First-principles data

Q: What does r2SCAN give for LuRb3Br6 in No. 148?
A: The lowest optical phonon at the zone centre (negative if imaginary) is 34.22 cm⁻¹, the mean electronic relative permittivity is 2.601, the long-wavelength refractive index (mean over directions) is 1.613 and the birefringence (extraordinary less ordinary index) is 0.011.

Task: estimate the HSE06 result for SnInCuTe3Se in No. 1.
Answer: calculated smallest direct gap 1.147 eV

Q: What does r2SCAN give for AgIr7 in P4/mmm (-1.5% biaxial strain in the (110) plane, other dimensions held)?
A: The calculated band gap is 0.00 eV.

Q: What does HSE06+BSE give for Cu2GaAlO4 in P-3m1 (at 8 GPa)?
A: The binding energy of the lowest direct exciton is 0.482 eV, the energy of the lowest bright exciton is 3.578 eV and the refractive index at 589 nm with excitons is 2.486.

Q: What does PBEsol give for Bi4Sc7Zr in No. 121?
A: The formation energy is -0.60 eV per atom.

Task: estimate the PBEsol result for CaCs2H2F2 in No. 139 (pressure: 2 GPa) (remark: without LO-TO splitting).
Answer: highest zone-center phonon frequency 1009 cm⁻¹

Task: estimate the PBEsol result for B5N2P2As in Imm2.
Answer: volume 9.4 Å³ per atom

Task: estimate the HSE06 result for ordered Ti0.5Zr0.5Se1.5Te0.5 in No. 156.
Answer: calculated band gap 0.00 eV